{"compound": "GaAs", "system": "sheet", "method": "r2SCAN", "calculated smallest direct gap [eV]": 1.572}
{"compound": "trigonal Bi2O3 (bismuth oxide)", "space_group": "P-3m1, no. 164", "method": "PBEsol", "energy relative to the P21/c structure [meV/atom]": 54.22}
{"compound": "cubic GeNiSi", "space_group": "F-43m, no. 216", "method": "r2SCAN", "density of states within about 0.2 eV of the Fermi level [states/eV per atom]": 0.303, "mean Fermi velocity [10⁵ m/s]": 7.781}
{"compound": "orthorhombic Na4Cr4PAs3", "space_group": "Pmm2, no. 25", "system": "uniaxial [001] strain of +2.4%", "method": "PBEsol", "density of states within about 0.4 eV of the Fermi level [states/eV per atom]": 0.562, "spin polarisation near the Fermi level [%]": -9.16, "largest spin moment on one atom [μB]": 2.030, "energy relative to the unstrained cell [meV/atom]": 1.868, "uniaxial stress, positive in tension [GPa]": 1.097}